First-principles data

| crystal | space group | case | method | remark | result |
|---|---|---|---|---|---|
| a-In-Zn-O (cation ratio In:Zn = 2:1) | - | O atom (bonded to 1 In and 3 Zn; 3.24 Å from the defect) at an O vacancy with one H 2.8 Å away (charge -1; as H on metal; the missing O was bonded to 3 In; the metals nearest to the vacant site are In at 1.4 Å, Zn at 2.0 Å, Zn at 2.4 Å, In at 2.5 Å and Zn at 3.2 Å) | r2SCAN | such values missed their lab check; a learned potential made the glass; the structure isn't a minimum in HSE06; it may ionize in a larger cell; metals trap two of the electrons, and in HSE06 such forms are almost never as stable as charge +1 | quadrupole coupling C_Q of ¹⁷O -3.32 MHz; field-gradient asymmetry η 0.55 |
| symmetric tilt grain boundary (11-21)[1-100] in hexagonal close-packed titanium | - | elongated perpendicular to the interface at 0 K, in-plane lattice constrained, 36-site bicrystal, least width 5.1 Å, interfaces separated by 13 Å, 520 eV cutoff | r2SCAN | a lower structure of the boundary may exist; the cell's two boundaries interact | mean lateral stress (at the highest normal stress, tension positive) 14.0 GPa; shear stress on the boundary plane (at the highest normal stress) 0.0 GPa |
| glassy Zr2Al2O7 | - | reaction Zr-O + NH3 → Zr-NH2 + H-O of one molecule with one Zr-O bond, for one 2.17 Å Zr–O linkage taken as typical, its attacked Zr having 8 bonds to O and its outgoing O having 1 to Al and 2 to Zr, at 97° and 112° to the linkage | r2SCAN+rVV10 | not checked against measurements; a learned potential made the glass; other bonds change too; the search is unsure in glasses with a metal | energy of the molecule beside the bond before it reacts (relative to the free gas and the empty glass) 1.19 eV |
| m-phase HfO2(001) contacted on both sides by TaN(001) | - | added O atom (bonded to 4 Ta at 2.02 to 2.12 Å; 3.4 Å into the electrode from the electrode's outer plane) at interstitial O (3.4 Å into the electrode from the electrode's outer plane) in a stack | PBEsol ΔSCF on r2SCAN geometries | atoms' shifts narrowly missed their lab check; one small model of the interface; the stack has a lower, rebuilt form; includes a wider rearrangement of the stack | core-level O 1s binding energy (from the Fermi level, calibrated to one measured line) 531.55 eV |
| a-Ga-Zn-O (cation ratio Ga:Zn = 1:1) | - | O atom (bonded to 2 Ga and 1 Zn; to 2 Ga and 2 Zn without the defect; 3.48 Å from the defect) at an O vacancy holding one H (charge -1; as H on metal; the missing O was bonded to 2 Ga and 1 Zn; nearest metals Ga at 1.8 Å, Ga at 1.8 Å, Zn at 2.4 Å, Zn at 3.0 Å and Zn at 3.3 Å) | LAK on r2SCAN geometries | such values missed their lab check; a learned potential made the glass; metals trap two of the electrons | quadrupole coupling C_Q of ¹⁷O 4.83 MHz |
| gaseous Ir(iPr-amd)(CO) | - | name: carbonyl(N,N'-diisopropylacetamidinato)iridium | binary-encounter-Bethe (BEB) theory on G0W0 levels//ωB97X-D3(BJ) | not checked against measurements | peak total electron-impact ionization cross section 39.0 Å²; electron energy at the peak of the ionization cross section 73 eV |
| ZnTe | F-43m | Si on Te's site, in the growth that favours it most, with chemical potentials relative to the elements of 0 eV for Si and -1.07 eV for Te | r2SCAN+rVV10 with HSE06 band edges | the defect may not keep this charge in a larger cell; not checked against measurements | formation energy with Fermi level at valence band top (charge +2) 3.03 eV |
| a-InGaZnO (In:Ga:Zn = 2:3:1) | - | O atom (bonded to 3 In and 1 Zn; 2.88 Å from the defect) at interstitial H (charge -1; as H on metal; nearest metals Ga at 1.9 Å, In at 1.9 Å, Ga at 3.0 Å, Ga at 3.2 Å and Ga at 3.3 Å) | r2SCAN | such values missed their lab check; a learned potential made the glass; usually not the lowest form at this charge | quadrupole coupling C_Q of ¹⁷O -3.23 MHz; field-gradient asymmetry η 0.20 |
| two-Al-backed O dangling-bond trap near the amorphous Al2O3/single-layer MoS2 interface | - | 1.7 Å into the amorphous Al2O3 from interface 1, total charge 0, reaction: O-H + H′2 → O-H′ + HH′ | r2SCAN+rVV10 | one path at one site in one model; an end point may not be fully relaxed; more than one step, with one saddle converged; not checked against measurements | energy of the transition state relative to the neutral passivated site alone and H2 in the gas 1.14 eV |
| the reaction HfCl4(g) + 5/2 SiHCl3(g) + 3/2 H2(g) → HfSi(s) + 3/2 SiCl4(g) + 11/2 HCl(g) | - | - | r2SCAN+rVV10//rev-vdW-DF2 | this method missed its lab check, putting depositions too far uphill | electronic reaction energy 5.27 eV; reaction free energy with each gas at 1 bar (200 °C) 4.16 eV; reaction free energy with each gas at 1 bar (300 °C) 3.93 eV; reaction free energy with each gas at 1 bar (400 °C) 3.71 eV |
| complex of one oxygen vacancy and 2 fluorine atoms near the a-ZrO2/a-Al2O3 interface | - | z = 0.1 Å into amorphous Al2O3, with z = 0 at interface 1 | HISS | one site in one model; a nearby site is lower; a lower state of another sort isn't counted; includes a wider rearrangement of the stack; involves a charge at which the stack's own anions bond to each other; its depth differs with its charge; the same calculation in HSE06 missed its lab check | transition level above valence band of amorphous ZrO2 (+2/0) 1.28 eV |
| a-C:H (36 at.% H, C96H54) | - | reaction C=C + NH3 → C(NH2)-CH of one molecule with one C=C bond, typical site: r(C=C) = 1.32 Å, attacked C bonded to 3 C, other C bonded to 3 C at 116° and 126° from the double bond | r2SCAN+rVV10 | this method missed its lab check on reaction energies; the glass is a bond-switching model | free energy of reaction (each gas at 1 bar, 25 °C) 1.96 eV; free energy of reaction (each gas at 1 bar, 400 °C) 2.66 eV; free energy of reaction (each gas at 1 bar, 900 °C) 3.56 eV |
| amorphous Ga2O3 | - | Ga atom (neighbours O at 1.88, 1.89 and 1.90 Å; nearest metal Ga at 3.03 Å; 2.27 Å from the defect) with the most spin in its sphere at an O vacancy holding one H (charge 0; as H on metal; the missing O was bonded to 3 Ga; nearest metals Ga at 1.9 Å, Ga at 2.1 Å, Ga at 2.3 Å, Ga at 3.1 Å and Ga at 3.1 Å) | LAK on r2SCAN geometries | not checked against measurements; a learned potential made the glass; the isotropic part lacks core polarization; this form is never the stable one in HSE06 | isotropic ⁶⁹Ga hyperfine coupling 3916 MHz; principal ⁶⁹Ga hyperfine value (smallest in size) 3846 MHz; principal ⁶⁹Ga hyperfine value (middle in size) 3849 MHz; principal ⁶⁹Ga hyperfine value (largest in size) 4052 MHz |
| a-Ga-Zn-O (cation ratio Ga:Zn = 5:1) | - | Zn atom (bonded to 4 O at 1.92 to 2.20 Å), pristine, quenched model 4 | r2SCAN with semicore states | such values missed their lab check; a learned potential made the glass | quadrupole coupling C_Q of ⁶⁷Zn 46.8 MHz |
| Ge(111) covered by 1 ML F (one per top Ge atom) | - | etch step (*Ge)3GeF + HCl(g) → (*Ge)2GeClF + *GeH (HCl breaking the Ge-Ge back bond), simulation cell with a 1.25 nm² cross-section parallel to the surface | ωB97M-V//r2SCAN+rVV10 | r2SCAN+rVV10 missed its lab check on barriers | activation barrier (from the adsorbed state) 1.83 eV; transition-state energy (relative to the separated reactants) 1.67 eV; reverse barrier 1.44 eV; overall barrier (largest rise from any state to a later one) 1.83 eV |
| β-Si3N4 | P6_3/m, #176 | Mg_Si-B_Si associate, charge 0, spin 1/2, about C1 symmetry, nucleus: Mg with 4 N at 1.90 to 2.06 Å, part of the defect, 2.06 Å from the atom with the most spin | r2SCAN on HSE06 geometries | the isotropic part lacks core polarization | isotropic ²⁵Mg hyperfine coupling a 2.22 MHz; axial ²⁵Mg hyperfine coupling b (A∥ = a + 2b) -0.54 MHz |
| (2×2)-O/Ru(0001) (0.25 ML, hcp hollow) | - | O atom (bonded to H and P; donating an H bond to O; one of 2 alike) of intact adsorbed BuPO3H2, adsorbed at an areal density of 0.57/nm² | PBEsol ΔSCF on r2SCAN+rVV10 geometries | its lab check passed, but had no case like this | core-level O 1s binding energy (from the Fermi level, calibrated to one measured line) 532.66 eV |
| rutile GeO2 | P42/mnm | Cr migration by the interstitial mechanism, path: the lowest for long-range travel along one line, charge +3 | r2SCAN | a rival form or path lies close; not checked against measurements | migration volume (positive if pressure raises the barrier) 0.7 Å³ |
| bare α-Al2O3(0001) | - | reaction GaEt3 → GaEt2* + Et* (dissociative adsorption), calculated in a cell of 1.37 square nanometers | HSE06-D3(BJ)//r2SCAN+rVV10 | not checked against measurements | adsorption energy before reaction (negative if bound) -2.25 eV; reaction energy (from the separated reactants to the product) -2.56 eV; reaction energy (from the separated reactants to the product, at the best site found) -2.81 eV |
| As_Si substitutional defect at the coincidence-site interface of tetragonal-phase MoSi2(110) and N-terminated WC-structured TaN(0001) | - | solute replacing the most compressed Si atom, one per 0.71 nm², 4:9 surface-cell coincidence, 0.1° rotation, strain on TaN 2.8% and 2.5% | r2SCAN | not checked against measurements; an idealized interface, with no sites tried inside the TaN | segregation energy from a substitutional site in bulk MoSi2 (negative if bound) 0.81 eV |
| a-Ga-Zn-O (cation ratio Ga:Zn = 2:1) | - | Ga atom (bonded to 5 O; 3.30 Å from the defect) at interstitial H (charge -1; as H on metal; nearest metals Zn at 1.7 Å, Ga at 1.7 Å, Ga at 3.2 Å, Ga at 3.3 Å and Ga at 3.4 Å) | r2SCAN | such values missed their lab check; a learned potential made the glass; usually not the lowest form at this charge; includes a lasting rearrangement of the glass | quadrupole coupling C_Q of ⁷¹Ga 14.7 MHz; field-gradient asymmetry η 0.30 |
| ordered Hf0.5Zr0.5O2 | P2_1, #4 | Ba_Zr, ordered alloy | r2SCAN with HSE06 band edges + a polaron self-interaction correction | a charge may not be stable | zero phonon line (electron capture at charge -1) 4.15 eV; relaxation energy (electron capture at charge -1) 1.22 eV; mean phonon energy (electron capture at charge -1) 69 meV; lower bound on the Huang Rhys factor (electron capture at charge -1) 17.9; classical barrier to nonradiative capture (electron capture at charge -1) 1.75 eV; emission width at 300 K (electron capture at charge -1) 0.73 eV |
| carbon interstitial near the interface of nitrided SiO2 on polar 4H-SiC surfaces | - | 5.6 Å into the amorphous SiO2 from interface 2, the C face, (000-1), of 4H-SiC against nitrided SiO2, bonded to 2 O + 1 Si at charge +2, bonded to 1 O + 2 Si at charge -2 | HSE06 | one site in one model; a metastable level; not converged with the cell's size; this method missed its lab check | transition level above valence band of 4H-SiC (+2/+1) 1.32 eV; transition level below conduction band of 4H-SiC (+2/+1) 1.81 eV; transition level above valence band of amorphous SiO2 (+2/+1) 3.64 eV; transition level below conduction band of amorphous SiO2 (+2/+1) 3.83 eV |
| Co_6 on hydroxylated m-HfO2(-111) (2.3 terminal and 2.3 bridging OH groups per nm²) | - | most stable structure located, not reacted with the substrate | HSE06+D3(BJ)//r2SCAN+rVV10 | the same calculation in r2SCAN+rVV10 missed its lab check; rests on an intact structure that is metastable against reacting with the surface; the program warned about an electronic state | binding energy per atom against isolated adatoms (positive if bound) 0.94 eV; binding energy per atom against free atoms (positive if bound) 2.25 eV; energy to split into adsorbed clusters of 4 and 2 atoms 0.43 eV |